DFT results

A surface O atom (bonded to 3 Hf, and to S of the adsorbate; 2.5 Å below the adsorbate-free surface's top heavy atom) beside intact adsorbed SO2 on a-HfO₂ (6.7 OH/nm²) (0.84 nm⁻² coverage) was studied in PBEsol ΔSCF on r2SCAN+rVV10 geometries (remark: its lab check passed, but had no case like this; one small patch, and a learned potential made the glass), where its O 1s binding energy (referenced to the vacuum level of the adsorbate-free surface, calibrated to one measured line) equals 535.88 eV and its O 1s binding energy shift relative to the substrate peak equals 1.37 eV.